With rev-vdW-DF2//r2SCAN+rVV10, we obtain for the etch step (*N)2SiF2 + H(g) → (*N)SiF2• + *NH (H• breaking the Si-N back bond, from the N side; once the site has reacted with 1 HF) on amorphous Si3N4 surface with 4.3 F/nm² and 4.3 NH/nm² (at a site with one Si that starts bonded to F at 1.58, F at 1.58, N at 1.72 and N at 1.74 Å, whose 1.74 Å bond breaks, 1.16 nm² cell) (remark: not checked against measurements; one patch of a glass that a learned potential made; one site of one small amorphous model; the surface is metastable, as it has a lower form) an E_ads of the reactant (negative if bound) of -0.13 eV and an energy change on forming the product from the separated reactants at the most favourable site identified of -0.60 eV.
Calculations on an O atom (bonded to 2 Si at 1.61 to 1.70 Å with an angle of 160°; 1.7 Å from the defect's centre; at the Si/SiO2 interface at the channel's lower face) at a Si dangling bond (backed by two Si and one O) (charge -1; 0.1 Å into the Si from the Si/SiO2 interface at the channel's lower face) in a stack of Hf0.5Zr0.5O2/SiO2 (IL)/Si(001) with HSE06 ΔSCF (remark: atoms' shifts narrowly missed their lab check; one small model of the interface) yield a ΔEB(O 1s) relative to the average inside the defect-free amorphous SiO2 on the upper channel surface of -2.30 eV.
Calculations on the elementary reaction TiCl4* → TiCl3* + Cl* on the Si-terminated (111) surface of C54-phase TiSi2 at a preadsorbed H coverage of 17.6 nm⁻² (1.36 nm² cell) with RPBE//rev-vdW-DF2 (remark: the layer has a lower arrangement that the search missed; the barrier may be too high, as the path starts above the reactants' lowest state; the surface itself rearranges; the search may have missed a lower arrangement of the layer; may include a further rebuilding of the surface; it binds differently on the clean surface) yield a ΔEa,app (covered − clean), with gas-phase reference states of 0.74 eV.
Calculations on the gas-phase dissociative electron attachment e⁻ + Pt(MeCp)HMe2 → Pt(MeCp)HMe⁻ + CH3 with PBE0-D3(BJ)//ωB97X-D3(BJ) (remark: not checked against measurements) yield a thermodynamic threshold energy at 0 K of 0.79 eV.
Calculations on an O atom (neighbours In at 2.14 Å (which has 6 O), In at 2.20 Å (6 O), In at 2.20 Å (5 O), In at 2.24 Å (6 O)) in a-In–Ga–Zn–O with cation ratio In:Ga:Zn = 3:1:1 (defect-free, quenched sample 6) with r2SCAN ΔSCF (remark: not checked against measurements; a learned potential made the glass) yield a ΔBE(O 1s) relative to the O mean in the defect-free film of 0.27 eV.
With LAK on r2SCAN geometries, we obtain for an O atom (bonded to 1 In and 4 Zn at 2.01 to 2.31 Å) in amorphous indium zinc oxide with an atomic In:Zn ratio of 1:5 (defect-free, quenched sample 5) (remark: such values missed their lab check; a learned potential made the glass) a ¹⁷O NMR quadrupolar coupling parameter C_Q of 2.37 MHz.
Calculations on a Zn atom (bonded to 3 O at 1.91 to 1.93 Å) in amorphous In-Ga-Zn oxide (In:Ga:Zn = 1:4:1) (defect-free, quenched sample 4) with LAK on r2SCAN geometries (remark: such values missed their lab check; a learned potential made the glass) yield a ⁶⁷Zn C_Q of 48.5 MHz.
Calculations on an H on metal at an O vacancy holding one H (charge +1) in amorphous indium zinc oxide with an atomic In:Zn ratio of 1:1 with HSE06 on r2SCAN geometries (remark: such values missed their lab check, which had only other elements; a learned potential made the glass; some sites aren't minima in HSE06; some sites include a lasting rearrangement of the glass) yield an absolute ²H quadrupole coupling constant C_Q, averaged over 21 sites of 0.049 MHz, a lowest absolute value of C_Q(²H) across 21 sites of 0.027 MHz, a maximum magnitude of the ²H quadrupolar coupling constant C_Q over 21 sites of 0.073 MHz, a 1σ scatter of absolute ²H C_Q values over 21 sites of 0.012 MHz, a mean ²H abs(C_Q), 5 sites bonded to 2 In of 0.053 MHz and an average absolute quadrupolar coupling constant C_Q of H-2, 3 sites bonded to 2 In and 1 Zn of 0.042 MHz.
Calculations on a free-standing (111) film of 6 cation layers cut from polar orthorhombic (Pca21) Hf0.5Zr0.5O2 (polar axis c, Hf and Zr in alternate planes, with 1 × (OH⁻ added on the positive face and H⁺ added on the negative face), doped with 1 Ge for Hf per 45 Å² cell, dopants in the outermost cation layer at the polarization's positive face) with one-shot HSE06 on r2SCAN+rVV10 orbitals and geometries (remark: the same calculation in r2SCAN+rVV10 missed its lab check) yield an E(Ge at site) − E(Ge at mid-film), negative if favorable of -0.808 eV per Ge.
With ωB97M-V//ωB97X-D3(BJ), we obtain for the reactant complex of the gas-phase oxidative addition Ru(CH3)Cp(CO) + HBr → RuH(CH3)CpBr(CO) (singlet) (remark: not checked against measurements) an enthalpy change from the free reactants at 298 K of -56.4 kJ mol⁻¹.
Calculations on AlP (F-43m) with Be on 6.25% of the Al sites (1.5×10²¹ cm⁻³) (periodic array of neutral dopants, at the undoped r2SCAN lattice) with DFT-r2SCAN (remark: the same calculation in HSE06 missed its lab check) yield a relative change in the optical effective mass due to spin-orbit coupling for the undoped host at the same hole density in the rigid-band approximation of 3 %.
Calculations on the etch step (*Si)2(*SiCl)SnCl → the surface without it + SnCl2(g) (SnCl2 leaving, with its neighbour's Cl; Sn in place of the reacting Si atom) on (2×1) Si(100) with one chlorine atom chemisorbed on each atom of the surface dimers (1.18 nm² cell) with rev-vdW-DF2//r2SCAN+rVV10 (remark: not checked against measurements; for the first to leave a perfect terrace) yield a ΔE to the adsorbed products, before desorption of 3.21 eV.
Calculations on SiH2I2(ads) → SiHI2(ads) + H(ads) on NiSi2(111) (Si termination, Ni precoverage 15.6 nm⁻²) (1.15 nm² cell) with harmonic transition-state theory on optB88-vdW//rev-vdW-DF2 (remark: the same calculation in rev-vdW-DF2 missed its lab check on clean surfaces' barriers; an adsorbed state may be short-lived; it may split as it lands) yield a 200 °C forward rate constant, log10(k/s⁻¹) of 11.8, a 300 °C forward rate constant, log10(k/s⁻¹) of 12.1 and a 400 °C forward rate constant, log10(k/s⁻¹) of 12.2.
Calculations on Ir diffusion via vacancies in hexagonal VN [No. 187] (on N's site, paired with a vacancy of N) with PBEsol on r2SCAN geometries (remark: not checked against measurements; an upper bound; activation energies built on it missed their lab check) yield a 3D migration barrier of 3.88 eV and a maximum saddle-point energy of the dopant-moving jumps, with the lowest dopant–vacancy pair as zero of 1.20 eV.
Calculations on a Hf atom (in C8H26HfN4; bonded to 4 N, and to 2 O of the surface) of reacted Hf(NMe2)4 (turned into C8H26HfN4 (with H2 from the slab, on O)) on hydroxylated β-Ga2O3(010), with 5.8 terminal OH and 5.8 bridging OH per nm² (coverage 0.73 per nm²) with r2SCAN+rVV10 (remark: other products may be lower) yield a shortest Hf–N bond length of 2.09 angstrom, a length of the longest hafnium–nitrogen bond of 2.33 angstrom, a Hf–O(surf) bond length of 2.20 angstrom and a height h above the top non-H atom of the adsorbate-free slab of 1.1 angstrom.
With RPBE//r2SCAN+rVV10, we obtain for the reaction S(g) → S(surface) on initially unpassivated rhodium (111) surface with sulfur adsorbed to an areal density of 16.1 atoms/nm² (0.75 nm² cell) (remark: r2SCAN+rVV10 missed its lab check; a rebuilt layer, which a real surface needn't reach; r2SCAN+rVV10's magnetism here may be an artefact) a mean ΔE_rxn from zero up to this coverage of -3.78 eV.